First-principles data

[GGA-PBEsol] Ga1 In1 Se2, nanosheet, uniaxial strain εxx = +1%, x ∥ shortest lattice vector: mean nearest-neighbor separation = 2.553 angstrom, separation of the outermost nuclei along the surface normal = 5.080 angstrom, minimum distance from Ga to its nearest neighbors = 2.498 angstrom, longest Ga–neighbour distance in the first coordination sphere = 2.607 angstrom, in-plane lateral strain = -0.256 %
[GGA-PBE] La2SSe2 (P-6m2), -1.5% biaxial strain in the (10-10) plane, other dimensions held: mean nearest-neighbor separation = 2.889 angstrom, minimum distance from La to its nearest neighbors = 2.656 angstrom, longest La–neighbour distance in the first coordination sphere = 3.133 angstrom
[GGA-PBEsol] C1 Hf1 N1 Zr1 (Pm), +2% [010] uniaxial strain, lateral dimensions fixed: mean nearest-neighbor separation = 2.281 angstrom, minimum distance from C to its nearest neighbors = 2.269 angstrom, longest C–neighbour distance in the first coordination sphere = 2.331 angstrom
[GGA-PBEsol] half-Heusler TiCoAs, applied [001]–[110] shear of +4.5%: mean nearest-neighbor separation = 2.357 angstrom, minimum distance from Ti to its nearest neighbors = 2.352 angstrom, longest Ti–neighbour distance in the first coordination sphere = 2.444 angstrom
[r2SCAN meta-GGA] SnZnS2, sheet: mean nearest-neighbor separation = 2.423 angstrom, separation of the outermost nuclei along the surface normal = 4.777 angstrom, a-axis length = 3.827 angstrom, mean bond length between the S site and its 3 nearest neighbours = 2.423 angstrom
[GGA-PBEsol] Cd2 Hg1 S2 Se1 (P3m1), applied [0001]–[11-20] shear of +3%: mean nearest-neighbor separation = 2.552 angstrom, minimum distance from S to its nearest neighbors = 2.535 angstrom, longest S–neighbour distance in the first coordination sphere = 2.548 angstrom
[GGA-PBEsol] Al1 As6 Ga4 In1 (R3), lattice fixed to that of InGa4AlP6: mean nearest-neighbor separation = 2.372 angstrom, mean bond length between the As site and its 4 nearest neighbours = 2.391 angstrom
[GGA-PBE] Al2NP (P3m1), on the lattice of Ga2NP: mean nearest-neighbor separation = 2.079 angstrom, first-shell ⟨d⟩ at the Al site = 2.165 angstrom
[GGA-PBEsol] Cd1 Mg1 O3 Zn1 (Cm), applied [010]–[001] shear of +1.5%: mean nearest-neighbor separation = 2.003 angstrom, minimum distance from Zn to its nearest neighbors = 1.962 angstrom, longest Zn–neighbour distance in the first coordination sphere = 1.990 angstrom
[GGA-PBEsol] PbSrTi2O6 (Amm2), on the lattice of BaSrTi2O6: mean nearest-neighbor separation = 2.014 angstrom, mean bond length between the Pb site and its 12 nearest neighbours = 2.822 angstrom
[GGA-PBE] Al2 Rh1 Ti1 (I4/mmm), lattice fixed to that of TiCoAl2: mean nearest-neighbor separation = 2.629 angstrom, mean bond length between the Rh site and its 14 nearest neighbours = 2.803 angstrom
[GGA-PBEsol] In3P2Sb (I-4m2), on the lattice of In3As2Sb: mean nearest-neighbor separation = 2.672 angstrom, mean bond length between the P site and its 4 nearest neighbours = 2.641 angstrom
[GGA-PBEsol] CoRu2Si6 (Immm), on the lattice of CoNi2Si6: mean nearest-neighbor separation = 2.251 angstrom, mean bond length between the Ru site and its 8 nearest neighbours = 2.365 angstrom
[GGA-PBEsol] Mo1 Te4 W1, nanosheet, +0.75% in-plane biaxial strain: mean nearest-neighbor separation = 2.724 angstrom, separation of the outermost nuclei along the surface normal = 4.114 angstrom, minimum distance from Mo to its nearest neighbors = 2.683 angstrom, longest Mo–neighbour distance in the first coordination sphere = 2.852 angstrom
[GGA-PBEsol] Al1 As1 In1 P1 (Pmm2), +2% [100] uniaxial strain, lateral dimensions fixed: mean nearest-neighbor separation = 2.469 angstrom, minimum distance from As to its nearest neighbors = 2.470 angstrom, longest As–neighbour distance in the first coordination sphere = 2.621 angstrom
[GGA-PBE] Ag3 Cu2 Ni1 Sn2 (Pm), biaxially strained by -2.25% in the (001) plane, cell otherwise fixed: mean nearest-neighbor separation = 2.726 angstrom, minimum distance from Cu to its nearest neighbors = 2.670 angstrom, longest Cu–neighbour distance in the first coordination sphere = 3.035 angstrom
[GGA-PBE] Fe2Ni (P-3m1), +2% biaxial strain in the (0001) plane, other dimensions held: mean nearest-neighbor separation = 2.537 angstrom, minimum distance from Ni to its nearest neighbors = 2.537 angstrom, longest Ni–neighbour distance in the first coordination sphere = 2.572 angstrom
[GGA-PBEsol] CoMnO3 (R-3), +1.6% biaxial strain in the (0001) plane, other dimensions held (remark: not the ground state): mean nearest-neighbor separation = 1.927 angstrom, minimum distance from Mn to its nearest neighbors = 1.910 angstrom, longest Mn–neighbour distance in the first coordination sphere = 1.939 angstrom
[GGA-PBE] NbMo (Pm-3m), on the lattice of TaNb: mean nearest-neighbor separation = 2.869 angstrom, mean bond length between the Mo site and its 8 nearest neighbours = 2.869 angstrom
[GGA-PBE] D03 Cu3Al (Fm-3m), lattice fixed to that of Ni3Al: mean nearest-neighbor separation = 2.456 angstrom, mean bond length between the Cu site and its 8 nearest neighbours = 2.456 angstrom
[GGA-PBE] Ag3 Cu3 Sn2 (Pmm2), applied [010]–[100] shear of +1.5%: mean nearest-neighbor separation = 2.790 angstrom, minimum distance from Cu to its nearest neighbors = 2.716 angstrom, longest Cu–neighbour distance in the first coordination sphere = 3.222 angstrom
[GGA-PBEsol] TaRuRhAl (P4mm), on the lattice of TaRuCoAl: mean nearest-neighbor separation = 2.588 angstrom, mean bond length between the Rh site and its 14 nearest neighbours = 2.784 angstrom
[GGA-PBEsol] Hg2Zn2As2BrCl (P3m1), on the lattice of Hg2Zn2P2BrCl: mean nearest-neighbor separation = 2.439 angstrom, mean bond length between the As site and its 4 nearest neighbours = 2.375 angstrom
[GGA-PBEsol] Co1 Mo1 O6 Sr2 (Fm-3m), 2 GPa: mean nearest-neighbor separation = 2.087 angstrom